Cmcm Hf3AlN(001) on Fm-3m K2Se(110) was studied in r2SCAN+rVV10 with HSE06 band edges (remark: this method failed a lab check: a barrier's change between two metals on one substrate), where its Φ_Bn equals 0.273 eV and its Φ_Bp equals 2.69 eV.
Within r2SCAN+rVV10 with HSE06 band edges, Fm-3m CoSi2(110) on I-42d AgGaSe2(101) (remark: this method failed a lab check: a barrier's change between two metals on one substrate) is found to have a Φ_Bn of 0.381 eV and a Φ_Bp of 1.01 eV.
Within r2SCAN with HSE06 band edges, Tb/AlSb(110) (remark: this method failed a lab check: a barrier's change between two contacts on one III–V crystal; this method failed a lab check: a barrier's change between two nitrides or other such compounds on Si or Ge; 4f levels left out) is found to have a Φ_Bn of 0.693 eV and a Φ_Bp of 0.878 eV.
the interface between Mo(110) and LiTaO3(10−10) was studied in r2SCAN+rVV10 with HSE06 band edges, where its Φ_Bn equals 0.931 eV.
I4/mmm ZrAl3(001) on Pnma SrZrO3(010) was studied in r2SCAN+rVV10 with HSE06 band edges (remark: this method failed a lab check: a barrier's change between two metals on one substrate), where its Φ_Bn equals 1.18 eV and its Φ_Bp equals 4.13 eV.
a Pm-3m Cu3Au(100)/P-3c1 Mg4Ta2O9(0001) Schottky contact, fit 2 was studied in r2SCAN+rVV10 with HSE06 band edges (remark: this method failed a lab check: a barrier's change between two metals on one substrate), where its Φ_Bn equals 1.98 eV and its Φ_Bp equals 3.91 eV.
a R-3m PdCoO2(01-12)/F-43m GaN(110) Schottky contact was studied in r2SCAN+rVV10 with HSE06 band edges (remark: this method failed a lab check: a barrier's change between two metals on one substrate), where its Φ_Bn equals 1.12 eV and its Φ_Bp equals 1.88 eV.
Within r2SCAN+rVV10 with HSE06 band edges, a P213 CoSi(110)/Pnma YAlO3(001) Schottky contact (remark: this method failed a lab check: a barrier's change between two metals on one substrate) is found to have a Φ_Bn of 3.17 eV and a Φ_Bp of 4.19 eV.
a Fm-3m Pd(100)/P63mc GaN(10-10) Schottky contact was studied in r2SCAN+rVV10 with HSE06 band edges (remark: this method failed a lab check: a barrier's change between two metals on one substrate), where its Φ_Bn equals 1.72 eV and its Φ_Bp equals 1.48 eV. When Pd on GaN is measured, the Schottky barrier for electrons is 0.94 eV (n-type, chemically cleaned, air-exposed, C-V) and the Schottky barrier for holes is 1.5 eV (chemically cleaned, air-exposed surface, SXPS).
P6/mmm TaB2(10-11) on P6322 CaTa4O11(10-12) was studied in r2SCAN+rVV10 with HSE06 band edges (remark: this method failed a lab check: a barrier's change between two metals on one substrate), where its Φ_Bn equals 1.55 eV and its Φ_Bp equals 3.40 eV.
Within r2SCAN+rVV10 with HSE06 band edges, Cmcm ZrSi(010) on Pbcn Rh2S3(100) (remark: this method failed a lab check: a barrier's change between two metals on one substrate) is found to have a Φ_Bn of 0.423 eV and a Φ_Bp of 0.722 eV.
a Pnma Co2Si(101)/R-3m RbLaS2(0001) Schottky contact was studied in r2SCAN+rVV10 with HSE06 band edges (remark: this method failed a lab check: a barrier's change between two metals on one substrate), where its Φ_Bn equals 3.08 eV and its Φ_Bp equals 0.348 eV.
the amorphous SiO1.71N0.19–GaN interface was studied in r2SCAN with hybrid band edges (remark: a learned potential made the glass; this method failed a lab check: barrier for electrons), where its conduction band offset (SiO1.71N0.19 relative to GaN) equals 3.85 eV.
Within r2SCAN+rVV10 with HSE06 band edges, a P42/nmc Nb4O5(100)/Pn-3m Ag2O(110) Schottky contact (remark: this method failed a lab check: a barrier's change between two metals on one substrate) is found to have a Φ_Bn of -0.0234 eV and a Φ_Bp of 1.05 eV.
a P63/mmc V2AlC(0001)/P42/mmc PtS(101) Schottky contact was studied in r2SCAN+rVV10 with HSE06 band edges (remark: this method failed a lab check: a barrier's change between two metals on one substrate), where its Φ_Bn equals 0.711 eV and its Φ_Bp equals 0.855 eV.
Within r2SCAN with hybrid band edges, the amorphous Zr0.8La0.2O1.9–GaN interface (remark: a learned potential made the glass; this method failed a lab check: barrier for electrons) is found to have a conduction band offset (Zr0.8La0.2O1.9 relative to GaN) of 1.39 eV.